Computed values

At the r2SCAN level, Sr₂Pd₃Ag [No. 194] shows a colour parameter L* of 78, a CIE 1976 a* coordinate of 0.00, a CIE 1976 b* coordinate of 4 and a C* value in CIELAB color space of 4.
According to r2SCAN, Ag₆TcF₁₂ [No. 148] has a ⟨q_Bader⟩(Ag) of 0.97 e, a ⟨q_Bader⟩(Tc) of 2.43 e and a ⟨q_Bader⟩(F) of -0.69 e.
At the r2SCAN+U level, Rb2BiPuO6 [Fm-3m] shows a formation energy of -2.05 eV per atom.
At the r2SCAN+rVV10 level, LiTlThSe₃ [No. 63] shows a splitting of the top two valence bands of 0.03 eV.
According to r2SCAN, Sr5Ga2Sn [I4/mcm] has a Sn 5p orbital occupancy per atom of 4.3 and a band center ε_5p − EF of occupied Sn states of -1.32 eV.
At the r2SCAN level, Hf₂MnRu [No. 123] shows a largest on-site spin moment (sphere-integrated) of 2.81 Bohr magnetons.
At the r2SCAN level, Rh₂PtSb [No. 71] shows a ⟨q_Bader⟩(Rh) of -0.15 e, a ⟨q_Bader⟩(Pt) of -0.47 e and a ⟨q_Bader⟩(Sb) of 0.77 e.
At the r2SCAN level, Zr₃Ru₂Ga₄ [No. 12] shows a Zr 4d orbital occupancy per atom of 3.0, a band center ε_4d − EF of occupied Zr states of -2.10 eV, a Ru 4d orbital occupancy per atom of 7.4, a band center ε_4d − EF of occupied Ru states of -2.35 eV, a Ga 4s orbital occupancy per atom of 1.1 and a band center ε_4s − EF of occupied Ga states of -6.93 eV.
According to r2SCAN, Sc₂PtSe [No. 63] has an electronic density of states at the Fermi level N(EF) of 0.70 per eV per atom.
At the r2SCAN level, CaAg6Ga4 [P-6m2] shows a free-carrier plasma energy without interband screening of 5.71 eV, a lowest principal unscreened plasma frequency of 5.26 eV, an energy of the lowest plasmon mode of 10.64 eV, a LSPR quality factor −ε′/ε″ (λ = 633 nm) of 1.1, a solar absorptance at zero transmittance of 24 % and a daylight transmission at 10 nm thickness of 29 %.
According to r2SCAN+rVV10 shifted to the HSE06 gap, MnPa₂S₆ [No. 58] has a n∞ of 2.79, a clamped-ion dielectric permittivity ε(∞) of 7.78, a refractive index n (λ = 589 nm) of 3.76, a Δn(λ → ∞) of 0.170, a birefringence at 589 nm of 0.523 and a direct absorption edge (α = 1 μm⁻¹) of 1.96 eV.
At the r2SCAN level, CoNi6Pt [P-6m2] shows a mean atomic volume of 11.3 Å^3/atom.
According to r2SCAN, BaSbO₃ [No. 148] has an energy above the hull (EAH) of 69 meV per atom, an atomization energy per atom of 4.82 eV per atom, a crystal density of 6.68 g/cc and a SOC-corrected formation energy of -2.190 eV per atom.
According to r2SCAN, ZrZn [No. 62] has a worst-axis resistivity scaling figure of merit ρ0 × λ of 27.4 ×10⁻¹⁶ Ω m².
According to r2SCAN + SOC, CaZn₃O₄ [No. 38] has a r²SCAN energy gap with spin-orbit interaction of 1.68 eV.
At the r2SCAN level, LiGd(CO3)2 [C2/c] shows a Gd atomic magnetic moment μ(Gd) of 6.90 Bohr magnetons.
At the r2SCAN level, Fe₃RhIr [No. 63] shows a magnitude of ms(Rh) with SOC of 1.11 Bohr magnetons, a magnitude of ms(Ir) with SOC of 0.96 Bohr magnetons and a total spin magnetization with SOC of 11.46 μB per formula unit.
According to r2SCAN, ThCo₂SiC [No. 63] has a density of states at the Fermi energy including spin-orbit interaction of 0.54 per eV per atom.
At the r2SCAN+rVV10 level, AgAuH₂F₈ [No. 12] shows an electron effective mass of 2.40 m_e.
At the r2SCAN level, L21 ScNi₂Ga shows a ⟨q_Bader⟩(Sc) of 1.51 e, a ⟨q_Bader⟩(Ni) of -0.70 e and a ⟨q_Bader⟩(Ga) of -0.11 e.
At the r2SCAN+U level, CsNaFe₉(PO₄)₆F₂ [No. 2] shows a Cs 5p orbital occupancy per atom of 6.0, a barycentre of the filled part of the Cs 5p band referenced to the valence band edge Ev of -8.01 eV, a Fe 3d orbital occupancy per atom of 6.2, a barycentre of the filled part of the Fe 3d band referenced to the valence band edge Ev of -3.64 eV, a P 3p orbital occupancy per atom of 1.0 and a barycentre of the filled part of the P 3p band referenced to the valence band edge Ev of -7.18 eV.
According to r2SCAN shifted to the HSE06 gap, NaLi₆BiO₆ [No. 166] has a n(E ⊥ c) at 589 nm of 1.89 and a c-axis refractive index at 589 nm of 1.87.
According to r2SCAN, ordered Ba₀.₅Ca₀.₅Cu₅ [No. 47] has a calculated band gap of 0.00 eV.
According to r2SCAN, MgPd₅As [No. 123] has a ⟨q_Bader⟩(Mg) of 1.62 e, a ⟨q_Bader⟩(Pd) of -0.36 e and a ⟨q_Bader⟩(As) of 0.20 e.